DFT results

r²SCAN+rVV10//rev-vdW-DF2 gives adsorbed COOH on Ru(101̄1) (remark: the same calculation in rev-vdW-DF2 missed its lab check) an E_form (ref. H₂O(g), CH₄(g), H₂(g)) of 0.84 eV.